- PtCu3Zn4 in Pmma, neutral Zn(Pt) center, periodic cell with 32 atoms: HSE06 electronic density of states near the Fermi level (within about 0.4 eV) 0.227 states/eV per atom
- Ti5Sn3 in P63/mcm, La(Ti) center (15-fold site), substitution level 1/20: SG4 electronic density of states near the Fermi level (within about 0.4 eV) 0.952 states/eV per atom
- Ti2Ni2Al in P4/mbm, Co(Ni) center, substitution level 1/12: r2SCAN electronic density of states near the Fermi level (within about 0.4 eV) 0.618 states/eV per atom
- Y2Pt3NiGe4 in C222: WC (remark: doubtful: the cells may differ in a second way, such as a distortion that only some of them made, so their differences needn't come from the stated change) electronic density of states near the Fermi level (within about 0.4 eV) 0.552 states/eV per atom
- Ca2Ni3CuGa4 in P-4m2, neutral V(Ni) center (4-fold site), periodic cell with 30 atoms: r²SCAN+rVV10 electronic density of states near the Fermi level (within about 0.4 eV) 0.515 states/eV per atom
- Ga3BNAs3 in P1, neutral Ga-on-As antisite (next to 4 Ga), 32-atom cell: r2SCAN electronic density of states near the Fermi level (within about 0.4 eV) 0.124 states/eV per atom
- Pt2CuAl in P4/mmm, Ni(Cu) center, substitution level 1/8: r²SCAN+rVV10 electronic density of states near the Fermi level (within about 0.4 eV) 0.288 states/eV per atom
- FeCo4Ni3B4 in Amm2, Ru(Co) center (next to 4 B, 2 Co and 9 Ni), substitution level 1/12: BEEF-vdW electronic density of states near the Fermi level (within about 0.4 eV) 0.912 states/eV per atom, spin polarization P close to the Fermi level -37.27 %, net spin magnetisation per cell 17.84 Bohr magnetons, highest spin magnetic moment among all atomic sites 2.291 Bohr magnetons
- Sr2AgCu3P4 in P-4m2, neutral Ag(P) center (site 1 of 3), periodic cell with 30 atoms: PBEsol electronic density of states near the Fermi level (within about 0.4 eV) 0.301 states/eV per atom
- WPt4 in I4/m: PBEsol electronic density of states near the Fermi level (within about 0.4 eV) 0.817 states/eV per atom
- PdAl6Ge2 in P31m, neutral Ge vacancy, 27-atom cell: optB88-vdW electronic density of states near the Fermi level (within about 0.4 eV) 0.289 states/eV per atom
- Nb9SeS8 in R3m, closely spaced dopants: GFN1-xTB (tight binding) (remark: doubtful: it relaxed to a cell whose proportions differ from the given one's by over 8%) electronic density of states near the Fermi level (within about 0.4 eV) 1.509 states/eV per atom